Simulation summary

- barium zirconium titanium oxide (Ba₃ZrTi₂O₉) in Amm2, O-site H (next to 1 Ti), substituted fraction x = 1/18: DFT-r2SCAN (remark: doubtful: the moment doesn't fit the electron count, so bands are partly filled on this k-mesh) net magnetic moment of the simulation cell (spin only) 0.872 μB, largest local spin magnetic moment μ_spin 0.305 μB
- SnSi₅C₆ in P4̄m2, neutral vacant Sn site, 48 atoms per supercell: DFT-PBEsol (remark: doubtful: the moment doesn't fit the electron count, so bands are partly filled on this k-mesh) net magnetic moment of the simulation cell (spin only) 0.999 μB, largest local spin magnetic moment μ_spin 0.121 μB
- Ga5AlN6 in Pmm2, neutral Al vacancy, 48-atom cell: DFT-PBEsol net magnetic moment of the simulation cell (spin only) 3 μB, largest local spin magnetic moment μ_spin 0.491 μB
- barium zirconium palladium oxide (Ba₂ZrPdO₆) in Fm3̄m, Zr-site Ta, substituted fraction x = 1/4: mBJ net magnetic moment of the simulation cell (spin only) 1 μB, largest local spin magnetic moment μ_spin 0.265 μB